compound, system, method, remark, "adsorption energy of the intact molecule, negative when bound [eV]"
a-TiO2 with a surface OH coverage of 4.1 per nm², "bis(ethylcyclopentadienyl)ruthenium adsorbed on a full inhibitor layer of acetic acid (bound by AcOH + OH* → C2H3O2* + H2O; 4.1 per nm²), less one molecule per cell,, 1.46 nm² of surface per supercell", rev-vdW-DF2//r2SCAN+rVV10, not checked against measurements; one patch of a glass that a learned potential made, -1.01
Si(100)(2×1) saturated with one NH2/H pair per dimer (all NH2 on one side of the row), "aniline adsorbed, 1.18 nm² of surface per supercell", HSE06-D3(BJ)//r2SCAN+rVV10, not checked against measurements, -0.73
bare W(110) surface, "H2 adsorbed on a full inhibitor layer of trimethoxy(propyl)silane (bound by Si(nPr)(OMe)3 → SiC5H13O2* + CH2O* + ½ H2; 2.0 per nm²), 1.48 nm² of surface per supercell", rev-vdW-DF2//r2SCAN+rVV10, r2SCAN+rVV10 missed its lab check on layers' densities and losses; the reference surface relaxed to a lower form, -0.05
methylated amorphous SiO2 with 2.8 Si-CH3/nm² and 1.4 OH/nm² (model of SiOCH), "bis(dimethylamino)dimethylsilane adsorbed, 1.45 nm² of surface per supercell", r2SCAN+rVV10, not checked against measurements; one patch of a glass that a learned potential made; the slab may have a lower form, -0.92
bare Mo(110) surface, "bis(tert-butylimido)bis(dimethylamido)molybdenum adsorbed on a full inhibitor layer of 3-hexyne (bound by hexyne → C6H9* + ½ H2; 3.3 per nm²), less one molecule per cell,, 1.54 nm² of surface per supercell", rev-vdW-DF2//r2SCAN+rVV10, not checked against measurements, -0.79
bare Cu(111) surface, "H2O adsorbed on a full inhibitor layer of hexafluoroacetylacetone (enol) (bound by Hhfac → C5HO2F6* + ½ H2; 2.7 per nm²), 1.48 nm² of surface per supercell", r2SCAN+rVV10, this method missed its lab check on layers' densities and losses; includes a rearrangement of the surface, -0.61
non-crystalline Si3N4 with 4.3 surface NH2 and 4.3 surface NH per square nanometer, "WF6 adsorbed on a full inhibitor layer of acetylacetone (enol) (bound by Hacac + NH2* → C5H7O2* + NH3; 3.4 per nm²), 1.16 nm² of surface per supercell", optB88-vdW//r2SCAN+rVV10, not checked against measurements; one patch of a glass that a learned potential made; the slab has a lower form, -0.45
a-Al2O3 with a surface OH coverage of 7.2 per nm², "WCl5 adsorbed on a full inhibitor layer of (dimethylamino)trimethylsilane (bound by SiMe3(NMe2) + H* → SiC3H9* + C2H7N; 2.7 per nm²), less one molecule per cell,, 1.11 nm² of surface per supercell", rev-vdW-DF2//r2SCAN+rVV10, not checked against measurements; one patch of a glass that a learned potential made; the slab has a lower form, -1.36
bare Ru(0001), "bis(ethylcyclopentadienyl)ruthenium adsorbed on a full inhibitor layer of methoxytrimethylsilane (bound by SiMe3(OMe) → SiC4H11O* + ½ H2; 2.5 per nm²), less one molecule per cell,, 1.57 nm² cell", optB88-vdW//r2SCAN+rVV10, not checked against measurements, -1.07
"AlN(0001), with NH2 on three in four of the top Al atoms and NH3 on the rest", "MoOCl4 adsorbed, 1.00 nm² cell", optB88-vdW//r2SCAN+rVV10, not checked against measurements; an electron probably moves on adsorption; the adsorbed molecule is an ion; the polar slab has an unscreened field, -1.00
wurtzite CoO(0001) with 5.7 bridging OH per nm² (a model of cobalt's native oxide), "tetrakis(dimethylamido)molybdenum adsorbed, 1.40 nm² cell", rev-vdW-DF2//r2SCAN+rVV10, not checked against measurements; an electron probably moves on adsorption; includes a rearrangement of the surface; its electronic state is in doubt; this method nearly closes the oxide's gap, -2.08
"hydroxylated monoclinic ZrO2(-111), with 4.5 bridging OH per nm²", "bis(2,4-dimethylpentadienyl)ruthenium adsorbed, 1.33 nm² cell", optB88-vdW//r2SCAN+rVV10, not checked against measurements, -1.16